Simulation summary

crystal & symmetry & method & bulk modulus [GPa] \\
\hline
Pb3MgSnS5 & R3m, No. 160 & PBEsol & 63 \\
SrMgRh2N2 & P4/mmm, No. 123 & r²SCAN & 111 \\
LaRh2Si2P & I4/mmm & HSE06 & 118 \\
RbSrCaO6I & R3, No. 146 & SevenNet-l3i5 (machine-learned potential) & 56 \\
Au2ZnGeTe4 & I-42m, No. 121 & PBEsol & 54 \\
MgZn3Y2Si4 & Fmmm & HSE12 & 88 \\
TlCdInI6 & P312, No. 149 & PBEsol & 16 \\
Mg4HgO5 & I4/m & SevenNet-0 (machine-learned potential) & 150 \\